## monoclinic Cs3RbK2Au3Cl3 (Cm)
DFT (PBEsol) results
mean electronic relative permittivity: 3.221
long-wavelength refractive index (mean over directions): 1.795

## rhombohedral Ca2CdWO6 (R3)
r2SCAN+D3(BJ) results
mean electronic relative permittivity: 4.289
long-wavelength refractive index (mean over directions): 2.071
birefringence (extraordinary less ordinary index): -0.033

## rhombohedral NaAgPbCdCl6 (R3)
SOGGA results
mean electronic relative permittivity: 3.885
long-wavelength refractive index (mean over directions): 1.971
birefringence (extraordinary less ordinary index): -0.007

## orthorhombic Mg2CdZnO4 (Pmmm)
DFT (PBEsol) results
remark: doubtful
mean electronic relative permittivity: 4.649
long-wavelength refractive index (mean over directions): 2.156